compound & space group & method & mean formation energy of a set of vacancies [eV] \\
\hline
YThGe2 & Cmcm, orthorhombic & r²SCAN & 2.43 \\
Sc2HfFe5Co & P-3m1, trigonal & r²SCAN & 2.89 \\
BaAu4Zn6 & P-6m2, hexagonal & r²SCAN & 0.84 \\
BaZnGe & P63/mmc, hexagonal & r²SCAN & 1.71 \\